Calculated properties

A substitutional fluorine impurity at the oxygen site paired with a substitutional fluorine impurity at the oxygen site in ZrHfO4 (Pc) (polar orthorhombic phase, Hf and Zr in alternate (001) planes, charge -1, spin 1/2, on the O site with 1 Hf and 2 Zr at a mean 2.11 Å and the O site with 1 Hf and 2 Zr at a mean 2.11 Å, about C1 symmetry, nucleus: Zr with 6 O at 2.09 to 2.55 Å and 1 F at 2.14 Å, 3.31 Å from the atom with the most spin) was studied in PBEsol on HSE06 geometries (remark: hardly checked against measurements for such a metal; this charge is never the stable one; much of the isotropic part may be the PAW potential's error; the isotropic part is numerically unsure by about 3 MHz; the orbital term is left out, and may be large; the isotropic part lacks core polarization), where its ⁹¹Zr Fermi contact term A_iso equals -26.0 MHz. Within r2SCAN on HSE06 geometries, a substitutional titanium impurity at the zirconium site paired with the oxygen vacancy in m-ZrO2 (charge 0, spin 1, on the O site with 3 Zr at a mean 2.09 Å, about C1 symmetry, nucleus: Zr with 6 O at 2.04 to 2.16 Å, 4.14 Å from the atom with the most spin) (remark: hardly checked against measurements for such a metal; the isotropic part is numerically unsure by about 3 MHz; the isotropic part lacks core polarization; in a test radical the isotropic part was over 25% off the all-electron value) is found to have a ⁹¹Zr Fermi contact term A_iso of -19.9 MHz.